Formula & Case & Functional & Remark & Result \\
\hline
a-InZnO (In:Zn = 5:1) & In atom (with a share of the trapped electrons; neighbours O at 2.07, 2.15, 2.26, 2.33 and 2.37 Å; nearest metal In at 2.89 Å; 4.11 Å from the defect) at interstitial H (charge -1; as a hydroxyl; nearest metals In at 2.5 Å, In at 2.5 Å, In at 2.6 Å, In at 2.9 Å and In at 2.9 Å) & r2SCAN ΔSCF & not checked against measurements; a learned potential made the glass; the structure isn't a minimum in HSE06; it may ionize in a larger cell; metals trap two of the electrons, and in HSE06 such forms are almost never as stable as charge +1; includes a lasting rearrangement of the glass; without the cell's charged background, about 0.2 eV higher per unit of positive charge & In 3d core-level binding energy shift relative to the In average in the defect-free film -0.43 eV \\
low-density amorphous InGaZnO4 (5.53 g/cm³) & In atom (with a share of the trapped electrons; neighbours O at 2.11, 2.13, 2.38 and 2.56 Å; nearest metal In at 2.81 Å; 1.45 Å from the defect) at an O vacancy with one H 2.2 Å away (charge -1; as H on metal; the missing O was bonded to 2 In and 1 Ga; the metals nearest to the vacant site are In at 1.4 Å, In at 1.9 Å, Ga at 2.9 Å, Zn at 3.0 Å and Ga at 3.1 Å) & r2SCAN ΔSCF & not checked against measurements; a learned potential made the glass; it may ionize in a larger cell; metals trap two of the electrons, and in HSE06 such forms are almost never as stable as charge +1; without the cell's charged background, about 0.2 eV higher per unit of positive charge & In 3d core-level binding energy shift relative to the In average in the defect-free film -0.58 eV \\
amorphous 2:1:2 indium-gallium-zinc oxide & In atom (with a share of the trapped electrons; neighbours O at 2.12, 2.22 and 2.29 Å; nearest metal Ga at 2.73 Å; 1.62 Å from the defect) at an O vacancy holding one H (charge -1; as H on metal; the missing O was bonded to 2 In and 1 Ga; nearest metals Ga at 1.6 Å, In at 1.6 Å, In at 2.8 Å, Ga at 3.2 Å and Zn at 3.5 Å) & r2SCAN ΔSCF & not checked against measurements; a learned potential made the glass; it may ionize in a larger cell; metals trap two of the electrons, and in HSE06 such forms are almost never as stable as charge +1; without the cell's charged background, about 0.2 eV higher per unit of positive charge & In 3d core-level binding energy shift relative to the In average in the defect-free film -0.28 eV \\
a-InGaO (In:Ga = 1:2) & In atom (with a share of the trapped electrons; neighbours O at 2.14, 2.23, 2.25 and 2.30 Å; nearest metal Ga at 2.77 Å; 2.23 Å from the defect) at an O vacancy holding one H (charge -1; as H on metal; the missing O was bonded to 3 Ga; nearest metals Ga at 1.6 Å, In at 2.2 Å, Ga at 2.3 Å, Ga at 2.9 Å and Ga at 3.4 Å) & HSE06 ΔSCF on r2SCAN geometries & not checked against measurements; a learned potential made the glass; metals trap two of the electrons, and in HSE06 such forms are almost never as stable as charge +1; without the cell's charged background, about 0.2 eV higher per unit of positive charge & In 3d core-level binding energy shift relative to the In average in the defect-free film -0.56 eV \\
amorphous SiO2/amorphous InGaZnO4 heterostructure & In atom (bonded to 5 O at 2.09 to 2.17 Å and 1 F at 2.21 Å; bonded to the added F; 4.4 Å into the amorphous InGaZnO4 from the interface) at an O vacancy with added H and F (charge +2; 2.9 Å into the amorphous InGaZnO4 from the interface) in a stack & HSE06 ΔSCF & atoms' shifts narrowly missed their lab check; one small model of the interface; includes a wider rearrangement of the stack & In 3d core-level shift (CLS) referenced to the same atom in the defect-free cell 0.60 eV \\
amorphous 1:1:2 indium-gallium-zinc oxide & In atom (neighbours O at 2.04, 2.05, 2.07 and 2.14 Å; nearest metal Zn at 3.03 Å; 2.16 Å from the defect) at an O vacancy (charge +2; the missing O was bonded to 1 In, 1 Ga and 1 Zn; nearest metals In at 2.2 Å, Ga at 2.3 Å, Zn at 2.4 Å, Zn at 3.2 Å and Zn at 3.3 Å) & LAK ΔSCF on r2SCAN geometries & not checked against measurements; a learned potential made the glass; without the cell's charged background, about 0.2 eV higher per unit of positive charge & In 3d core-level binding energy shift relative to the In average in the defect-free film 0.83 eV \\
amorphous In-Ga-Zn oxide (In:Ga:Zn = 1:3:2) & random atom, defect-free & HSE06 ΔSCF on r2SCAN geometries & not checked against measurements; a learned potential made the glass & In 3d core-level shift (CLS) averaged over 16 sites and referenced to the mean In binding energy in the defect-free film -0.08 eV; In 3d core-level shift (CLS) from the mean In 3d BE of the defect-free film, minimum across 16 sites -0.51 eV; In 3d BE shift vs. the defect-free film's In mean (highest of 16 sites) 0.52 eV; 1σ width of the In 3d core-level shift (CLS) distribution for 16 sites 0.29 eV; In 3d BE shift vs. the defect-free film's In mean (average of the 9 sites with 5 O as bonded neighbors) -0.01 eV; In 3d BE shift vs. the defect-free film's In mean (average of the 6 sites with 6 O as bonded neighbors) -0.21 eV \\
amorphous 2:3:1 indium-gallium-zinc oxide & In atom (neighbours O at 2.08, 2.11, 2.16, 2.40 and 2.60 Å; H at 1.80 Å; nearest metal Zn at 3.05 Å; 1.8 Å from the defect) at interstitial H (charge -1; as H on metal; nearest metals In at 1.8 Å, Zn at 1.9 Å, Ga at 2.3 Å, In at 2.6 Å and In at 3.5 Å) & LAK ΔSCF on r2SCAN geometries & not checked against measurements; a learned potential made the glass; usually not the lowest form at this charge; includes a lasting rearrangement of the glass; without the cell's charged background, about 0.2 eV higher per unit of positive charge & In 3d core-level binding energy shift relative to the In average in the defect-free film 0.15 eV \\